When the second transition state in the aqueous oxidation of the Si-C bond of Si(OH)F2-CH2SiH3 (a cluster model of SiC or SiCO) by H2O2 (3 further explicit waters, etchant at 1 mol/L, multistep oxidation; at this point: C-O forms, Si-C breaks, O-O breaks and H transfer) is calculated with B3LYP-D4/C-PCM, the Si–C(leaving group) distance is 1.980 Å and the imag. freq. (abs. value) is 532 1/cm.